[PBEsol, for the best-conducting or the mean polarisation] Nb3GeC (Cmcm), wavelength: 633, thickness: 10: lowest plasmon resonance energy (max-conductivity or avg. polarization) = 20.05 eV
[PBE+D3, for the best-conducting or the mean polarisation] ZrICl (P3m1), wavelength: 633, thickness: 10: lowest plasmon resonance energy (max-conductivity or avg. polarization) = 2.08 eV
[PBE, for the best-conducting or the mean polarisation] NaPoI (P4/nmm), wavelength: 633, thickness: 10: lowest plasmon resonance energy (max-conductivity or avg. polarization) = 3.24 eV
[r²SCAN, for the best-conducting or the mean polarisation] LiZnAl (Imma): lowest plasmon resonance energy (max-conductivity or avg. polarization) = 12.78 eV
[PBEsol, for the best-conducting or the mean polarisation] Zr2NbP3 (P63/mmc), wavelength: 633, thickness: 10 (remark: above a zero of ε1 at 2.81 eV that is too damped to count): lowest plasmon resonance energy (max-conductivity or avg. polarization) = 19.26 eV
[r²SCAN, for the best-conducting or the mean polarisation] BaMg3In2 (P6/mmm): lowest plasmon resonance energy (max-conductivity or avg. polarization) = 10.01 eV
[r²SCAN+rVV10, for the best-conducting or the mean polarisation] BaPtBi (P63/mmc) (remark: above a zero of ε1 at 0.93 eV that is too damped to count): lowest plasmon resonance energy (max-conductivity or avg. polarization) = 2.73 eV
[r²SCAN, for the best-conducting or the mean polarisation] PdZnAs (F-43m) (remark: above a zero of ε1 at 1.78 eV that is too damped to count): lowest plasmon resonance energy (max-conductivity or avg. polarization) = 15.41 eV
[r²SCAN+rVV10, for the best-conducting or the mean polarisation] SrPdP (P63/mmc): lowest plasmon resonance energy (max-conductivity or avg. polarization) = 3.49 eV
[PBEsol, for the best-conducting or the mean polarisation] TaBeB (P-6m2), wavelength: 633, thickness: 10: lowest plasmon resonance energy (max-conductivity or avg. polarization) = 22.18 eV
[r²SCAN, for the best-conducting or the mean polarisation] CaCo2B2 (I4/mmm) (remark: above a zero of ε1 at 0.83 eV that is too damped to count): lowest plasmon resonance energy (max-conductivity or avg. polarization) = 15.14 eV
[r²SCAN, for the best-conducting or the mean polarisation] CaIrB (Cmce) (remark: above a zero of ε1 at 3.97 eV that is too damped to count): lowest plasmon resonance energy (max-conductivity or avg. polarization) = 13.21 eV
[r²SCAN+rVV10, for the best-conducting or the mean polarisation] MgCuGa (Pnma): lowest plasmon resonance energy (max-conductivity or avg. polarization) = 14.01 eV
[r²SCAN+rVV10, for the best-conducting or the mean polarisation] YGaO (Cmcm): lowest plasmon resonance energy (max-conductivity or avg. polarization) = 2.43 eV
[r²SCAN, for the best-conducting or the mean polarisation] BaTaS3 (P63/mmc): lowest plasmon resonance energy (max-conductivity or avg. polarization) = 1.45 eV
[r²SCAN, for the best-conducting or the mean polarisation] Sr3Hg2 (P4/mbm): lowest plasmon resonance energy (max-conductivity or avg. polarization) = 4.00 eV